ScAl4B3N8 in P3m1 was studied in rev-vdW-DF2, where its D(E) averaged from about 0.4 eV below to about 0.4 eV above EF equals 0.268 states/eV per atom.
Within SCAN+rVV10, ScB2N3 in P-6m2 is found to have a D(E) averaged from about 0.4 eV below to about 0.4 eV above EF of 0.388 states/eV per atom.
C4H9As7 in P21/m was studied in rVV10, where its D(E) averaged from about 0.4 eV below to about 0.4 eV above EF equals 0.146 states/eV per atom.
Within PBEsol, AgGe2Te3 in C2/c is found to have a D(E) averaged from about 0.4 eV below to about 0.4 eV above EF of 0.421 states/eV per atom and an E − E(Immm ordering) of 4.354 meV per atom.